Simulation summary

At the mBEEF level, a (3 1 1) slab of Ag (silver) (slab thickness = 7.3 Å) (remark: doubtful: it includes the strain energy of another functional's geometry) shows a surface energy σ of 0.8 J/m^2. In the lab, Ag (Fm-3m) shows a mean surface energy of 1.1 J/m² (solid-vapour, at the melting point).
At the GGA-PBEsol level, Ti3TaW4 [Cmm2] shows a formation energy per atom of 0.0 eV/atom.
According to r2SCAN meta-GGA, the neutral point defect Zr(Li) in LiZrPdIn [F-43m] (32 atoms per supercell) has a net μ_spin per cell of 3 μ_B and a highest spin moment of any atom of 1.183 μ_B.
At the B1WC level, the point defect Ga(In) (site 5 of 6) in In6PAs2Sb3 [P1] (sublattice concentration 1/12) shows a calculated widest DOS gap near the Fermi level E_F of 0.311 eV and a calculated energy gap between occupied and unoccupied states of 0.311 eV.
According to HISS, Hf2Co2Au [P4/mbm] has a calculated bandgap of 0.0 eV.
According to r2SCAN meta-GGA, the (0 1 0) wolframite-type scandium niobate surface [P2/c] (slab thickness = 11.3 Å) has an ionisation energy of 7.3 eV.
At the r²SCAN+rVV10 level, the point defect Sn(Cu) (site 1 of 2) in luzonite Cu3AsS4 (sublattice concentration 1/12) shows a substitution energy of 1.0 eV.
According to HSE06 hybrid DFT, triclinic CaSi2O5 has a calculated widest DOS gap near the Fermi level E_F of 6.921 eV and a calculated energy gap between occupied and unoccupied states of 6.921 eV.